{"compound": "MnTiTe4", "space_group": "C2/m, No. 12", "method": "r²SCAN+rVV10", "shortest distance from Ti to its first shell of neighbours [Å]": 2.749, "longest distance from Ti to its first shell of neighbours [Å]": 2.764}